{"formula": "trigonal CsHgBiF6", "sg": "P312, no. 149", "xc": "r²SCAN+SOC", "volume [Å³ per atom]": 23.2}
{"formula": "hexagonal TiIrPt", "sg": "P63/mmc, no. 194", "xc": "r²SCAN", "volume [Å³ per atom]": 14.9}
{"formula": "Mn2Ge", "sg": "P63/mmc", "xc": "HSE06", "remark": "doubtful", "volume [Å³ per atom]": 16.6}
{"formula": "LiMgSeI", "sg": "R3m", "xc": "PET-OMat-S (machine-learned potential)", "volume [Å³ per atom]": 29.4}